Simulation summary

When Cs4Pb4I7Cl5 (space group Pm) is calculated with DFT-r2SCAN, the density is 4.753 g/cm³, the mean distance to the nearest neighbour is 3.144 Å, the lattice constant a is 10.68 Å, the lattice constant b is 4.665 Å, the lattice constant c is 17.01 Å and the β of the conventional cell is 90.25 °.

We ran DFT-r2SCAN on the (100) surface plane of ZrPd2Cu (space group Pmmn) (9.1 Å thick) and found that its density of states within about 0.2 eV of the Fermi level is 0.513 states/eV per atom.

We ran HISS on the (110) surface of AuO (space group P21/c) (14.0 Å film) and found that its calculated band gap is 0.69 eV.

We ran DFT-r2SCAN on the (10-10) surface of Ni2H (space group P-3m1) (10.9 Å film) and found that its net magnetic moment is 0.31 μB per atom.

We ran mBEEF on a neutral H interstitial (H(i)) in MgY3Sc3Se8 (space group R-3m) (30-site supercell) and found that its density of states within about 0.4 eV of the Fermi level is 0.301 states/eV per atom.

When LuAuSi (space group P-6m2) is calculated with BEEF-vdW, the density of states within about 0.2 eV of the Fermi level is 0.249 states/eV per atom.

When Sb incorporated on the Sn sublattice (Sb(Sn)) (site 5 of 7) in Sn7Ge6Si3 (space group P3m1) (substituted fraction x = 1/21) is calculated with DFT-r2SCAN, the lattice constant a is 4.260 Å, the lattice constant c is 28.02 Å, the mean distance from the doped site to its 4 nearest neighbours is 2.721 Å and the change in volume per atom is 0.366 %.

When Y2HfTi3Rh6 (space group I4mm) is calculated with SevenNet-0 (machine-learned potential), the highest zone-centre vibration of the computed cell is 206.9 cm⁻¹ and the energy of mixing from YHf2Rh3 and YTi2Rh3 in the P4/mmm structure is 8.108 meV/atom.

When CrW5Pt2 (space group P-4m2) is calculated with DFT-r2SCAN (remark: doubtful: it includes the strain energy of another functional's geometry), the energy of mixing from Cr3Pt and W3Pt in the Pm-3n structure is -18.50 meV/atom.

When LaP2 (space group Cc) is calculated with DFT (LDA), the calculated widest gap near the Fermi level is 0.480 eV and the calculated gap between filled and empty levels is 0.480 eV.

We ran DFT-r2SCAN on the (100) surface plane of SrPd2Si2 (space group I4/mmm) (8.5 Å thick) and found that its mean distance to the nearest neighbour is 2.568 Å, its distance between the film's outermost nuclei is 6.676 Å and its shortest distance between two atoms is 2.388 Å.

We ran optPBE-vdW on SrCuMnTe3 (space group P21/m) and found that its calculated band gap is 0.00 eV.

We ran DFT-PBEsol on Zr incorporated on the Ti sublattice (Zr(Ti)) in TiCuAl4 (space group I4/mmm) (substituted fraction x = 1/4) and found that its density of states within about 0.4 eV of the Fermi level is 0.829 states/eV per atom.

We ran GAM on a neutral Cr vacancy in TaCrGaC (space group P-6m2) (32-atom cell, from the pure elements) (remark: doubtful: it includes the strain energy of another functional's geometry) and found that its formation energy is 2.42 eV.

When a (100) slab of GaSb (~14 Å thick) is calculated with vdW-DF-C09, the work function is 4.36 eV.

We ran rVV10 on Sn2SSe3 (space group Cm) and found that its volume is 26.2 Å³ per atom.